Simulation summary

compound & space group & functional & formation energy [eV/atom] \\
\hline
AlGaTa2O8 & Cm & HSE06 & -2.83 \\
monoclinic AuAg$_2$Sb$_4$ & C2/m & PBEsol & 0.07 \\